First-principles data

PET-OMat-S (machine-learned potential) predicts that bcc In has a C11 of 43.30 GPa, a C12 of 35.21 GPa and a C44 of -0.10 GPa.
PBE+D3(BJ)+U predicts that RbMg2AsS (I-4m2) has a C11 of 53.60 GPa, a C12 of 26.91 GPa, a C13 of 17.70 GPa, a C33 of 75.11 GPa and a C44 of -2.18 GPa.
SevenNet-0 (machine-learned potential) gives HfSiSe₄ (#115) a C11 of 66.00 GPa, a C12 of 91.30 GPa, a C13 of 47.45 GPa, a C33 of 71.97 GPa and a C44 of -24.12 GPa.
MACE-MPA-0 (machine-learned potential) gives AuFeNdSi₃ (#187) a C11 of 105.7 GPa, a C12 of 145.5 GPa, a C13 of 80.76 GPa, a C33 of 221.5 GPa and a C44 of 16.69 GPa.
rigid-ion Morse (force field) gives Sn₂SiGeO₈ (#82) a C11 of 297.7 GPa, a C12 of 320.2 GPa, a C13 of 83.35 GPa, a C33 of 161.4 GPa and a C44 of 30.89 GPa.
PBEsol predicts that Hf2N (P42/mnm) (remark: doubtful: the cell is unstable against strain in DFT) has a C11 of -90.81 GPa, a C12 of 583.4 GPa, a C13 of 111.6 GPa, a C33 of 419.2 GPa and a C44 of 147.1 GPa.
SevenNet-0 (machine-learned potential) predicts that CaIn2SiGe (I4mm) has a C11 of 44.40 GPa, a C12 of 41.92 GPa, a C13 of 41.47 GPa, a C33 of 68.73 GPa and a C44 of -21.99 GPa.
PBE predicts that HfGeO4 (P-4m2) (remark: doubtful: the cell is unstable against strain in DFT) has a C11 of 238.2 GPa, a C12 of 252.5 GPa, a C13 of 72.17 GPa, a C33 of 175.4 GPa and a C44 of -2638 GPa.
MACE-MPA-0 (machine-learned potential) predicts that Li₇AgO₄ (#166) has a C11 of 77.80 GPa, a C12 of 42.28 GPa, a C13 of 21.70 GPa, a C33 of 77.40 GPa and a C44 of 7.66 GPa.
SevenNet-l3i5 (machine-learned potential) predicts that PdRu2Si3 (P4mm) has a C11 of 174.7 GPa, a C12 of 198.7 GPa, a C13 of 37.27 GPa, a C33 of 185.0 GPa and a C44 of 68.00 GPa.
PET-MAD-S 1.6 (machine-learned potential) gives V₂Se₅ (#139) a C11 of 76.47 GPa, a C12 of 92.16 GPa, a C13 of 20.56 GPa, a C33 of 51.45 GPa and a C44 of 11.46 GPa.
WC predicts that MoNi (#187) (remark: doubtful: the cell is unstable against strain in DFT) has a C11 of 270.7 GPa, a C12 of 327.9 GPa, a C13 of 155.9 GPa, a C33 of 441.6 GPa and a C44 of 97.52 GPa.
PBE predicts that LuLaO₃ (#156) (remark: doubtful: the cell is unstable against strain in DFT) has a C11 of 205.4 GPa, a C12 of 141.2 GPa, a C13 of 77.24 GPa, a C33 of 141.6 GPa and a C44 of 62.25 GPa.
SevenNet-l3i5 (machine-learned potential) predicts that Co (#139) (remark: doubtful: the cell is unstable against strain in DFT) has a C11 of 123.2 GPa, a C12 of 165.1 GPa, a C13 of 136.9 GPa, a C33 of 166.4 GPa and a C44 of 136.1 GPa.
SevenNet-l3i5 (machine-learned potential) predicts that NiIn4 (I4/mmm) has a C11 of 60.94 GPa, a C12 of 50.80 GPa, a C13 of 36.61 GPa, a C33 of 63.50 GPa and a C44 of -31.83 GPa.
PET-OMat-S (machine-learned potential) gives Al₂WTi (#139) a C11 of 152.4 GPa, a C12 of 188.6 GPa, a C13 of 117.6 GPa, a C33 of 206.9 GPa and a C44 of 102.0 GPa.